MACE-MPA-0 (machine-learned potential) gives O6SbTeTl (P312, No. 149) ((0001) plane strained biaxially by +2%) a volume of 17.7 A^3/atom.
r2SCAN predicts that Al5AsSb4 (R3m) (-0.8% biaxial strain in the (0001) plane) has a volume of 27.9 A^3/atom.
r2SCAN gives Ba2FO3Sc (P4/nmm, No. 129) (uniaxial [001] strain of -0.8%) a volume of 16.7 A^3/atom.
PET-MAD-S 1.6 (machine-learned potential) predicts that AsGa3P2 (Imm2, No. 44) has a volume of 21.1 A^3/atom.